| crystal | space group | case | functional | remark | result |
|---|---|---|---|---|---|
| Sc4ZrC4 | I4/m | - | LDA | doubtful: it includes the strain energy of another functional's geometry | enthalpy of formation -0.45 eV atom⁻¹ |
| TeSe3O | No. 1 | (010) plane strained biaxially by +1% | r²SCAN | - | volume per atom 28.1 Å³ per atom |
| Ba2Mg2SeS3 | No. 25 | under uniaxial strain of -1% in the [001] direction | DD-r²SCANH | - | computed min. direct gap 3.827 eV |
| CuCdAlTe3 | Cm | - | r²SCAN | without LO-TO splitting | ω_max(Γ) 324 cm^-1 |
| Ca3PBr3 | No. 221 | uniaxial ε_[001] = -1.5%, ε⊥ = 0 | r²SCAN | - | average nearest-neighbor distance 2.895 Å; minimum distance from Ca to its nearest neighbors 2.889 Å; longest Ca bond length in the first coordination shell 2.933 Å |
| Y2AlInO6 | No. 8 | - | r²SCAN | - | density ρ 5.405 g/cm^3; average nearest-neighbor distance 2.002 Å; unit-cell edge length a 6.090 Å; cell length b 10.56 Å; c 11.92 Å; conventional unit cell angle β 90.95 deg |
| Bi3SbO2Te4 | No. 8 | in the unit cell of Bi3SbO2Se4 | LDA | - | computed min. direct gap 0.530 eV |
| HfMoCN | P31m | - | PET-OMAD-S (machine-learned potential) | without LO-TO splitting | ω_max(Γ) 793 cm^-1 |